Calculations on an atomically thin sheet of monoclinic Bi2Sb2SeSTe4 (Cm, No. 8) (1-layer-thick film) with PBE+D3(BJ) yield a hole effective mass (harmonic mean over directions) of 0.423 m₀.